Calculated properties

[r²SCAN+rVV10 on rescaled rev-vdW-DF2 geometries] zirconium replacing one aluminum atom in the outermost layer of the (110) surface of CoAl terminated by aluminum and cobalt (remark: the same calculation in rev-vdW-DF2 missed its lab check on pure metals; the slab may have a lower magnetic state): substitution energy (Zr taken from solid Zr, Al returned to solid Al) = -0.07 eV, segregation energy (from the like site 4.1 Å deep, negative if this site is favored) = -1.29 eV
[r²SCAN+rVV10] (101) surface of α-cristobalite SiO2 with 4.9 Q³ silanols per nm², reaction O-H* + InMe2(dmp) → O-InMe(dmp)* + CH4 (first ligand exchange; dmp = 3-dimethylaminopropyl), 1.63 nm² supercell: H-C distance at the transition state (a bond that the reaction forms) = 1.44 Å, In-O distance at the transition state (a bond that the reaction forms) = 2.99 Å, O-H distance at the transition state (a bond that the reaction breaks) = 1.20 Å, In-C distance at the transition state (a bond that the reaction breaks) = 2.41 Å, lower bound on the transition state's imaginary frequency = 973 cm-1
[PBEsol ΔSCF on r²SCAN+rVV10 geometries] clean In0.5Ga0.5As(110) surface, C atom (bonded to O and 2 C; one of 2 alike) of intact adsorbed acetylacetone (enol), 0.69 nm⁻² coverage (remark: not checked against measurements; the alloy is an ordered stand-in; less sure, as electrons probably drifted into a level that the hole pulls down): core-level C 1s binding-energy shift (relative to C bonded to O and 2 C in gaseous Hacac, C-O 1.25 Å, C-C 1.43 to 1.50 Å) = -1.24 eV
[HSE06 on r²SCAN geometries] amorphous ternary oxide containing gallium and zinc in a mole ratio of 5 to 1, Ga atom (neighbours O at 1.83, 1.86 and 2.02 Å; H at 1.95 Å; nearest metal Ga at 2.59 Å; 1.85 Å from the defect) with the most spin in its sphere at an O vacancy holding one H (charge 0; as H on metal; the missing O was bonded to 3 Ga; nearest metals Ga at 1.8 Å, Ga at 1.9 Å, Ga at 2.5 Å, Ga at 3.0 Å and Zn at 3.0 Å) (remark: not checked against measurements; a learned potential made the glass; this method's Ga and In couplings were 30 to 70% too small in two measured radicals; the isotropic part lacks core polarization; this form is never the stable one in HSE06): isotropic ⁶⁹Ga hyperfine coupling = 1569 MHz, principal ⁶⁹Ga hyperfine value (smallest in size) = 1496 MHz, principal ⁶⁹Ga hyperfine value (middle in size) = 1504 MHz, principal ⁶⁹Ga hyperfine value (largest in size) = 1707 MHz
[HSE06 on r²SCAN geometries] amorphous oxide with a metal composition of In:Ga:Zn = 2:1:3, Zn atom (bonded to 4 O; 3.39 Å from the defect) at interstitial H (charge -1; as H on metal; nearest metals In at 1.8 Å, Zn at 2.4 Å, Zn at 2.5 Å, In at 2.8 Å and Zn at 3.0 Å) (remark: such values missed their lab check; a learned potential made the glass; usually not the lowest form at this charge): quadrupole coupling C_Q of ⁶⁷Zn = -30.1 MHz
[RPBE//rev-vdW-DF2] the reaction Pt(CH3)3(Cp)* → Pt(CH2)(CH3)2(Cp)* + H* on Si-terminated PtSi(011) (axes b < a < c) precovered with 5.7 I per nm², 1.58 nm² cell: energy of the transition state relative to the gas-phase reactant = 3.42 eV
[rev-vdW-DF2//r²SCAN+rVV10] bare r-TiO2(110) (r = rutile), ligand transfer O* + MoF6 → O-MoF5* + F*, which hands F to a top Ti atom (originally bonded to 5 O), 1.15 nm² surface cell (remark: not checked against measurements; sensitive to the slab's thickness): reaction energy (from the separated reactants to the product) = -1.51 eV, reaction energy (from the separated reactants to the product, at the best site found) = -1.76 eV
[PBEsol on HSE06 geometries] baddeleyite (zirconium oxide), Cr at the Zr position, charge +1, spin 1/2, about C1 symmetry, nucleus: Cr with 6 O at 1.62 to 2.28 Å, part of the defect and with the most spin (remark: transition-metal guests' couplings missed their lab check; the orbital term is left out, and may be large): isotropic ⁵³Cr hyperfine coupling a = 26.3 MHz, axial ⁵³Cr hyperfine coupling b (A∥ = a + 2b) = 25.8 MHz
[r²SCAN+rVV10] Pb/Rh(111) (single adatom) (remark: this method missed its lab check on barriers; the slab's magnetism may be an artefact): hopping diffusion barrier in the easiest direction = 0.091 eV
[r²SCAN+rVV10] initially bare Si0.5Ge0.5(100), with buckled dimers (p(2×2)), after adsorbing 6.5 H per nm², removal of one surface atom as SiH(g), 1.23 nm² cell (remark: not checked against measurements; an upper bound; one random arrangement of the alloy): removal energy (at the easiest site found, with any ligands taken from the surface) = 6.34 eV
[r²SCAN ΔSCF on r²SCAN+rVV10 geometries] adsorbate-free Mo(110), C atom (bonded to 3 H and N) of intact adsorbed HNEtMe, 0.89 nm⁻² coverage (remark: not checked against measurements): core-level C 1s binding-energy shift (relative to C bonded to 3 H and N in gaseous HNEtMe, after adding the adsorbate-free surface's work function) = -0.82 eV, initial-state part of the C 1s shift (relative to C bonded to 3 H and N in gaseous HNEtMe, after adding the adsorbate-free surface's work function) = 1.65 eV, final-state (screening) part of the C 1s shift (relative to C bonded to 3 H and N in gaseous HNEtMe, after adding the adsorbate-free surface's work function) = -2.47 eV
[LC-ωPBE-D3(BJ)/SMD//B3LYP-D4] aqueous-phase reaction of Al(OH)2(OAlCl2(H2O))(H2O) with HF to give AlFCl2(H2O) and Al(OH)3(H2O), undissociated solutes at 1 mol L⁻¹ in pure water, no explicit solvent molecules (remark: checked against only a few measurements; the continuum hydrates HF too weakly): Gibbs energy of reaction at 25 °C = -9.0 kJ/mol
[RPBE//rev-vdW-DF2] the reaction Al(CH3)3F* → Al(CH3)3* + F* on Al-terminated D023-ZrAl3(110): activation barrier from the adsorbed reactant = 1.26 eV
[LC-ωPBE + transition-state theory with a kT/h prefactor] vacant O site near the interface of orthorhombic-phase HfO2(100) on amorphous SiO2, 5.0 Å into the amorphous SiO2 from interface 1, total charge 0, reaction: Si-Si + a free H atom → Si• + H-Si, or a bridge of H (remark: one path at one site in one model; an end point may not be fully relaxed; may include a change elsewhere in the stack; more than one step, with one saddle converged; the path dips below its end; not checked against measurements): log10 of the zero-point-corrected reverse rate per second (at 125 °C) = -1.1, log10 of the zero-point-corrected reverse rate per second (at 400 °C) = 4.9
[LAK on r²SCAN geometries] amorphous In-Ga-Zn oxide (In:Ga:Zn = 1:1:4), Ga atom (bonded to 4 O; 3.30 Å from the defect) at interstitial H (charge +1; as a hydroxyl; nearest metals Zn at 2.4 Å, Zn at 2.4 Å, Zn at 2.4 Å, Zn at 2.6 Å and In at 2.7 Å) (remark: such values missed their lab check; a learned potential made the glass; includes a lasting rearrangement of the glass): quadrupole coupling C_Q of ⁷¹Ga = 15.6 MHz
[DFT (r2SCAN)] amorphous oxide with a metal composition of In:Ga:Zn = 2:3:1, Ga atom (bonded to 5 O; 2.58 Å from the defect) at an O vacancy (charge 0; the missing O was bonded to 2 In and 2 Ga; nearest metals Ga at 1.7 Å, In at 1.9 Å, Ga at 2.6 Å, In at 2.7 Å and Ga at 3.6 Å) (remark: not checked against measurements; a learned potential made the glass; with the core hole its sign may differ): initial-state Ga 1s binding-energy shift (relative to its element's mean in the defect-free film) = -0.03 eV, initial-state Ga 1s binding-energy shift (relative to the same atom without the defect) = 0.11 eV
[HISS] germanium dangling bond with two Ge neighbors and one O neighbor, near the interface between Ge(001) and GeO2, 0.9 Å into the Ge from interface 1, total charge 0, reaction: among the atoms of Ge-Cl + H2O, a step that breaks Ge-Cl and O-H and forms Ge-O, Ge-Cl, Ge-O and O-H (remark: one path at one site in one model; a more direct path may be much lower; may include a change elsewhere in the stack; not checked against measurements): forward barrier = 0.80 eV, reverse barrier = 0.78 eV
[PBE0-D3(BJ)/SMD//B3LYP-D4 with no outer waters] the aqueous conversion of [Hf(C4H4O4)(OH)2(H2O)2] (octahedral, singlet, ligand bound by 2 carboxyl O) to [Hf(C4H5O4)(OH)3(H2O)2] (octahedral, singlet, ligand bound by 1 carboxyl O, protonated at carboxyl O), balanced by liquid water; ligand, in any protonation state: succinate (remark: not checked against measurements): standard Gibbs energy change at 25 °C = 10.4 kJ/mol
[DFT (r2SCAN)] interstitial O near the interface of amorphous SiO2 on amorphous InGaZnO4, 5.7 Å into the amorphous InGaZnO4 from interface 1, bonded to 1 In + 1 O + 1 Zn at charge +2, bonded to 2 Ga + 1 In + 1 Zn at charge -2 (remark: one site in one model; the glass itself may hold the carrier; the defect moves or rebonds away from this site; not converged with the cell's size; an unsure charge correction; its depth differs with its charge; the same calculation in HSE06 missed its lab check): transition level above valence band of amorphous InGaZnO4 (+2/0) = 0.35 eV
[HISS] cubic Y2O3 (Ia-3), Ge on Y's site, on the Y site with 6 O neighbours at a mean 2.28 Å, net spin 0 μB at charge +1 and 1 μB at charge 0 (remark: one charge is never the lowest (negative U); the carrier changes its orbital on the way; one vibration describes it poorly; from an extrapolated curve; such barriers missed their lab check, and real ones can be far lower): Marcus capture barrier (electron capture at charge +1) = 0.10 eV
[RPBE ΔSCF on r²SCAN+rVV10 geometries] adsorbate-free Ru(0001), Cl atom (bonded to Hf, and to Ru of the surface; one of 2 alike) of intact adsorbed HfCp2Cl2, 0.99 nm⁻² coverage (remark: not checked against measurements; partly dissociated, with a bond stretched by over 18%): core-level Cl 2p3/2 binding-energy shift (relative to Cl bonded to Hf in gaseous HfCp2Cl2, after adding the adsorbate-free surface's work function) = -0.48 eV
[RPBE//r²SCAN+rVV10] H-covered diamond(110), neutral Sn atom on C's site, 1.07 nm² cell (remark: r2SCAN+rVV10 missed its lab check; includes a rearrangement of the surface): segregation energy from the fifth atomic layer to the top atomic layer (negative if favourable) = -7.62 eV, segregation energy from the fifth atomic layer to the second atomic layer (negative if favourable) = -2.89 eV, segregation energy from the fifth atomic layer to the third atomic layer (negative if favourable) = -0.67 eV, segregation energy from the fifth atomic layer to the fourth atomic layer (negative if favourable) = -0.14 eV
[hybrid DFT (HSE06)] Li-substituted polar orthorhombic HfO2 with Li on 6.25% of cation sites and 4.69% of the O sites vacant to compensate it, fully relaxed, single Hf30Li2O61 SQS: mean static permittivity (at fixed strain) = 22.9, static permittivity along the long axis a (at fixed strain) = 19.0, static permittivity along b (at fixed strain) = 22.7, static permittivity along the polar axis c (at fixed strain) = 27.1
[RPBE] diffusion of the interstitial B along the (112)[1-10] symmetric tilt grain boundary in θ-CuAl2 (remark: not checked against measurements): migration barrier (along [1-10]) = 0.94 eV, migration barrier (along [11-1]) = 0.80 eV, migration barrier in the easiest direction minus the bulk's = 0.54 eV, migration barrier in the easiest direction minus the bulk's, plus the segregation energy = 0.55 eV